formula; system; theory; Rh–N(ring) bond length [Å]; min. Rh–water bond length [Å]; d_max(Rh–OH2) [Å]
triply charged cation [Rh(C₃H₄N₂)(H₂O)₅]³⁺ in water; "octahedral, singlet, ligand bound by 1 ring N, protonated at ring N; ligand, in any protonation state: pyrazole"; B3LYP-D4/C-PCM with no outer waters; 1.997; 2.043; 2.084